MoC (space group P-6m2, no. 187), palladium impurity atoms dissolved, chemical potentials bounded by the elemental phases or spontaneous vacancy formation, competing compounds not considered / optB86b-vdW on r2SCAN geometries (remark: the same calculation in r2SCAN missed its lab check) / equilibrium Ea for Mo-vacancy-assisted diffusion from the ground-state site, Mo-rich: 8.66 eV / equilibrium activation energy Q for diffusion via Mo vacancies in the C-rich limit, measured from its lowest-energy site: 8.21 eV